Calculated properties

According to optB88-vdW, Sn3SiGe4 (No. 156) has a mean atomic volume of 28.4 Å^3/atom.